| Formula | Case | Method | Remark | Result |
|---|---|---|---|---|
| substitutional Co (for Cu) at the Al-terminated θ-CuAl₂ (001) ‖ TiN (001) coincidence-site interface | solute coverage 1 atom per 0.72 nm², 1:4 coincidence cell, 0° rotation, TiN strained 0.3% and 0.3% | DFT (PBEsol) | not checked against measurements; an idealized interface, with no sites tried inside the TiN | segregation energy from a substitutional site in bulk CuAl2 (negative if bound) (most stable site) -0.38 eV |
| Ti substituting for Cu at the coincidence interface of Al-terminated θ-CuAl₂(001) with two sheets of graphene | one solute per 1.08 nm² of interface, 3:20 surface-cell match, rotation angle 15°, graphene under 3.5% and -0.4% in-plane strain | rev-vdW-DF2 | not checked against measurements; an idealized interface, with no sites tried inside the graphene; may depend strongly on the coverage | segregation energy from a substitutional site in bulk CuAl2 (negative if bound) (most stable site) -0.07 eV |
| Cl substituting for Al at the coincidence interface of Al-terminated θ-CuAl2(001) with Ta-terminated WC-type TaN(0001) | one solute atom per 1.08 nm², matched at 3:15 surface cells, rotated by 15°, TaN strained by 0.1% and -3.7% | RPBE | not checked against measurements; an idealized interface, with no sites tried inside the TaN; the solute relaxes over 1 Å off that site | segregation energy from a substitutional site in bulk CuAl2 (negative if bound) (most stable site) -1.46 eV |
| Ru substituted for Cu at the (211) twin boundary of θ-phase CuAl₂ | one solute per 0.74 nm² of GB, occupying the Cu site that is most compressed | DFT (r2SCAN) | not checked against measurements | segregation energy from a substitutional site in bulk CuAl2 (negative if bound) 0.18 eV |